Computed values

r2SCAN gives monoclinic B$_{4}$FeNi$_{5}$ in C2/m (remark: doubtful: it includes the strain energy of another functional's geometry) an enthalpy of mixing ΔH$_{mix}$ from the Immm end members Fe$_{3}$B$_{2}$ and Ni$_{3}$B$_{2}$ of 56.54 meV per atom.